DFT results

monoclinic Nb$_2$WSe$_2$S$_4$ (Cm, #8) / GFN1-xTB (tight binding) (remark: doubtful: it includes the strain energy of another functional's geometry) / enthalpy of mixing ΔH$_{mix}$ from the C2/m end members Nb$_2$WSe$_6$ and Nb$_2$WS$_6$ -9.160 meV/atom